IrPdB (space group Fdd2) by r2SCAN => net magnetization 0.00 Bohr magnetons per atom
yttrium disilicide (space group P6/mmm) by r2SCAN+rVV10 => net magnetization 0.00 Bohr magnetons per atom
α-magnesium orthosilicate by HSE06 => net magnetization 0.00 Bohr magnetons per atom
La₂NiP₂ (space group P6₃/mmc) by r2SCAN => net magnetization 0.00 Bohr magnetons per atom